Compound; Symmetry; Method; Remark; Result
Ga7PSb6; I-4m2; BEEF-vdW; -; volume 29.1 Å³ per atom
Cu2Ge3O8; C2/m; SOGGA; not the ground state; calculated band gap 0.00 eV